Computed values

Q: What does r²SCAN+rVV10 give for the lithium thallium chloride LiTlCl2 in P6_3mc?
A: The volume is 25.9 Å³ per atom.

Q: What does r²SCAN+U give for the cobalt vanadium oxide CoVO4 in I4_1md?
A: The volume is 9.2 Å³ per atom.

Q: What does DFT-LDA give for the ytterbium magnesium oxide YbMgO2 in R-3m?
A: The volume is 11.1 Å³ per atom.

Q: What does r²SCAN give for FeRuP in Pnma (no spin)?
A: The volume is 11.5 Å³ per atom.

Task: estimate the r²SCAN result for Na3Al4Si2 in Imm2 (no spin).
Answer: volume 20.7 Å³ per atom

Task: estimate the r²SCAN result for NdO(OH) in P21.
Answer: volume 12.5 Å³ per atom

Q: What does r²SCAN+U give for orthorhombic FeGaO3 in Pna21?
A: The volume is 10.5 Å³ per atom.

Q: What does GGA-PBE give for the potassium barium copper oxide KBa2CuO3 in P4/mmm?
A: The volume is 20.8 Å³ per atom.